Calculated properties

Q: What does r²SCAN+rVV10 give for the etch step (*O)3Si(OH) + HF(g) → (*O)2SiF(OH) + *OH (HF breaking the Si-O back bond, with a neighbouring group of the surface as the proton's relay) on α-quartz SiO2(10-10) with 7.6 vicinal silanols per nm² (1.31 nm² surface cell) (remark: charges from the smooth valence density)?
A: The total QTAIM charge of the gas-derived atoms with the reaction products adsorbed is -0.15 e.

Task: estimate the r²SCAN+rVV10 result for the reaction N2H4(g) → N2H3* + H* (dissociative adsorption; N2H3 goes to the Al atom and H to the N atom) at two bonded surface atoms (bare Al and bare N) on clean AlN(11-20) (1.07 nm² cell) (remark: charges from the smooth valence density).
Answer: Q_Bader (gas-derived atoms, transition state) -0.17 e and combined Bader charge of the gas-phase-derived atoms in the adsorbed product state -0.41 e